Calculated properties

clean a-Al2O3 surface, MoO2Cl2 adsorbed on a full inhibitor layer of (dimethylamino)trimethylsilane (bound by SiMe3(NMe2) → SiC4H12N* + CH3*; 0.9 per nm²), 1.11 nm² supercell | r2SCAN+rVV10 (remark: not checked against measurements; includes a rearrangement of the surface; one patch of a glass that a learned potential made) | non-dissociative adsorption energy (negative if bound): -1.77 eV
amorphous SiO2 with a methylated surface, used as a model of SiOCH, having 2.8 Si-CH3 and 1.4 OH per square nanometer, hexanethiol adsorbed, 1.45 nm² supercell | r2SCAN+rVV10 (remark: not checked against measurements; one patch of a glass that a learned potential made; the slab may have a lower form) | non-dissociative adsorption energy (negative if bound): -0.87 eV
amorphous Si3N4 with 4.3 NH2 and 4.3 NH per 100 Å² of surface, dimethylbis(methylcyclopentadienyl)hafnium adsorbed on a full inhibitor layer of acetic acid (bound by AcOH + NH2* → C2H3O2* + NH3; 4.3 per nm²), 1.16 nm² supercell | ωB97M-V//r2SCAN+rVV10 (remark: not checked against measurements; one patch of a glass that a learned potential made; the slab has a lower form) | non-dissociative adsorption energy (negative if bound): -1.07 eV
bare W(110) surface, RuO4 adsorbed, 1.13 nm² supercell | optB88-vdW//r2SCAN+rVV10 (remark: not checked against measurements; a lower, reacted state exists) | non-dissociative adsorption energy (negative if bound): -8.72 eV
bare Ru(0001) surface, (2,4-dimethylpentadienyl)(ethylcyclopentadienyl)ruthenium adsorbed on a full inhibitor layer of butanal (bound by butanal → C4H7O* + ½ H2; 3.8 per nm²), 1.57 nm² supercell | r2SCAN+rVV10 (remark: not checked against measurements) | non-dissociative adsorption energy (negative if bound): -0.73 eV
bare Mo(110), MoO2Cl2 adsorbed on a full inhibitor layer of 3-hexyne (bound by hexyne → C6H9* + ½ H2; 3.3 per nm²), 1.54 nm² cell | r2SCAN+rVV10 (remark: not checked against measurements; the adsorbed precursor is ionized, so this holds only at about one per cell) | non-dissociative adsorption energy (negative if bound): -0.68 eV